Simulation summary

We ran r2SCAN meta-GGA on a neutral Co-on-Rh antisite in TaRhCoZn in I-4m2 (32-atom cell) and found that its density of states within about 0.4 eV of the Fermi energy is 0.391 states/eV per atom.
We ran DFT (PBEsol) on the (100) surface of NpAsTe in P4/nmm (10.1 Å film) and found that its magnetization M is 1.20 μB/atom.
When the (100) Hf3Zr2Mn surface in Cmmm (4.9-Å-thick slab) is calculated with DFT (PBEsol), the specific surface energy is 1.61 J/m^2.
We ran optPBE-vdW on a neutral ytterbium antisite on the zinc site (site 2 of 3) in YbZn11 in I41/amd (cell size N_atoms = 24) and found that its density of states within about 0.4 eV of the Fermi energy is 0.280 states/eV per atom.